First-principles data

Q: What does HSE06 give for a (101) slab of Fe8N (about 8 Å thick, with Al for the outermost Fe)?
A: The theoretical band gap is 0.00 eV.

Q: What does HISS give for monoclinic Hf4Zr4C4N (C2/m)?
A: The theoretical band gap is 0.00 eV.